Within HSE06 with spin-orbit coupling, BiInS2 [Pmc21] is found to have a HSE06 direct–fundamental gap difference including SOC of 0.08 eV and a SOC-induced band gap narrowing (HSE06) of 0.47 eV.
KLiSe [P4/nmm] was studied in HSE06 with spin-orbit coupling, where its HSE06 direct–fundamental gap difference including SOC equals 0.02 eV and its SOC-induced band gap narrowing (HSE06) equals 0.13 eV.
AgZnGaTe3 [Cm] was studied in HSE06 with spin-orbit coupling, where its HSE06 direct–fundamental gap difference including SOC equals 0.00 eV and its SOC-induced band gap narrowing (HSE06) equals 0.15 eV.
Hg3BeSe4 [I-42m] was studied in HSE06 with spin-orbit coupling, where its HSE06 direct–fundamental gap difference including SOC equals 0.00 eV and its SOC-induced band gap narrowing (HSE06) equals 0.12 eV.
Within HSE06 with spin-orbit coupling, MgCd2Te3 [Cc] is found to have a HSE06 direct–fundamental gap difference including SOC of 0.00 eV and a SOC-induced band gap narrowing (HSE06) of 0.29 eV.
Within HSE06 with spin-orbit coupling, AgMg2InTe4 [I-42m] is found to have a HSE06 direct–fundamental gap difference including SOC of 0.00 eV and a SOC-induced band gap narrowing (HSE06) of 0.26 eV.
Tl8S3Cl2 [C2/m] was studied in HSE06 with spin-orbit coupling, where its HSE06 direct–fundamental gap difference including SOC equals 0.05 eV and its SOC-induced band gap narrowing (HSE06) equals 0.08 eV.
Within HSE06 with spin-orbit coupling, monoclinic AgSbS2 [C2/c] is found to have a HSE06 direct–fundamental gap difference including SOC of 0.15 eV and a SOC-induced band gap narrowing (HSE06) of 0.03 eV.
Within HSE06 with spin-orbit coupling, CuInP2Se6 [R-3] is found to have a HSE06 direct–fundamental gap difference including SOC of 0.02 eV and a SOC-induced band gap narrowing (HSE06) of 0.08 eV.
Within HSE06 with spin-orbit coupling, AgAl3As2Te2 [P-4m2] is found to have a HSE06 direct–fundamental gap difference including SOC of 0.03 eV and a SOC-induced band gap narrowing (HSE06) of 0.07 eV.